DFT results

Crystal & Space group & Case & Method & Remark & Result \\
\hline
extra In atom in amorphous sp²-bonded BN & - & charge +1, mean over cells' lowest sites & r²SCAN & the glass is a bond-switching model & net atomic charge of In from Bader analysis 0.78 e; N↑ − N↓ 0 μ_B \\
clean β-Si3N4(0001) slab & - & In atom (bonded to 2 C, and to N of the surface) of intact adsorbed InMe3, coverage 0.67 per nm² & r²SCAN on r²SCAN+rVV10 geometries & the surface is metastable, as it has a lower form; partly dissociated, with a bond stretched by over 18%; at best metastable, as a reacted form is lower & Q_Bader of In (ground state) 1.30 e; final-state Bader charge of In, including the core-hole charge 1.67 e; gain in QTAIM electron population of the adsorbate due to the core hole (exaggerates the charge transfer) 0.25 \\
bixbyite In2O3 & Ia-3 & C on O's site next to interstitial H, charge +1, atom: In with 1 C at 2.09 Å and 5 O at 2.11 to 2.57 Å, 2.1 Å from the defect & r²SCAN & - & QTAIM atomic charge of In in the ground state 1.69 e; change in In Bader charge relative to the perfect crystal -0.24 e \\
In adatom on suspended graphene with a double vacancy in which 4 of the edge carbons are substituted by N & - & where it lands & r²SCAN+rVV10 & - & net atomic charge of In from Bader analysis 0.94 e; nearest-neighbour In–N distance 2.31 Å \\
interstitial In in organosilicate glass (SiCOH) with a methyl-to-Si ratio of 1 & - & charge +1, mean over cells & r²SCAN & the glass is a bond-switching model & In Bader charge, initial configuration of migration 0.87 e; M_tot (initial state of migration) 0 μ_B; shortest interatomic distance to In in the initial state of migration 2.53 Å; glass strain energy at the initial minimum of the migration path 0.56 eV \\
hydroxylated (001) face of anatase-phase TiO2 bearing 4.7 terminal OH groups per square nanometer & - & In atom (in C2H6In; bonded to 2 C, and to 2 O of the surface) of the adsorbed product of the step O-H* + InMe3 → O-InMe2* + CH4, coverage 0.78 per nm² & r²SCAN on r²SCAN+rVV10 geometries & the real surface's full reconstruction is left out; the product may have lower forms & Q_Bader of In (ground state) 1.39 e; final-state Bader charge of In, including the core-hole charge 1.81 e; gain in QTAIM electron population of the adsorbate due to the core hole (exaggerates the charge transfer) 0.21 \\
Ru(0001), with a quarter layer of O in hcp hollows (2×2) & - & In atom (bonded to 3 Cl, and to 3 Ru of the surface) of intact adsorbed InCl3, coverage 0.99 per nm² & r²SCAN on r²SCAN+rVV10 geometries & partly dissociated, with a bond stretched by over 18%; at best metastable, as a reacted form is lower & Q_Bader of In (ground state) 1.16 e; final-state Bader charge of In, including the core-hole charge 1.27 e; gain in QTAIM electron population of the adsorbate due to the core hole (exaggerates the charge transfer) 0.87 \\
α-cristobalite SiO2(101) with 4.9 single silanols per nm² & - & In atom (bonded to 3 C, and to O of the surface) of intact adsorbed InEt3, coverage 0.61 per nm² & r²SCAN on r²SCAN+rVV10 geometries & - & Q_Bader of In (ground state) 1.22 e; final-state Bader charge of In, including the core-hole charge 1.57 e; gain in QTAIM electron population of the adsorbate due to the core hole (exaggerates the charge transfer) 0.08 \\
clean NiSi(010) slab (Miller indices referred to the Pnma cell with b shortest) & - & In atom (bonded to 2 C, and to 2 Ni of the surface) of intact adsorbed InMe3, coverage 0.89 per nm² & r²SCAN on r²SCAN+rVV10 geometries & the thin slab distorts; the surface is metastable, as it has a lower form; partly dissociated, with a bond stretched by over 18%; at best metastable, as a reacted form is lower & Q_Bader of In (ground state) 1.06 e; final-state Bader charge of In, including the core-hole charge 1.22 e; gain in QTAIM electron population of the adsorbate due to the core hole (exaggerates the charge transfer) 0.74 \\
an extra In atom in amorphous SiO2 of ordinary density, built by bond switching & - & charge +1, mean over cells & r²SCAN & the glass is a bond-switching model & QTAIM charge of In at the transition state of migration 0.90 e; M_tot (migration transition state) 0 μ_B; closest-atom distance from In in the transition-state configuration for migration 2.54 Å; strain energy of the glass at the transition state of migration 0.54 eV \\
one In atom on free-standing monolayer 1T-PtSe2 with one Pt vacancy & - & where it lands from above & r²SCAN+rVV10 & - & net atomic charge of In from Bader analysis 0.69 e; Hirshfeld magnetic moment of In 0.02 μ_B; N↑ − N↓ 1 μ_B; nearest-neighbour In–Se distance 2.84 Å \\
an extra In atom in amorphous Ru50Ta50 & - & relaxed from the largest voids, mean over sites & r²SCAN & a learned potential made the glass & net Bader charge on In in the relaxed resting position 0.01 e; Bader atomic volume of In in the relaxed resting position 16.9 Å^3; local magnetic moment of In in the relaxed position 0.0 μ_B; distance from In to its nearest neighbor at rest 2.66 Å \\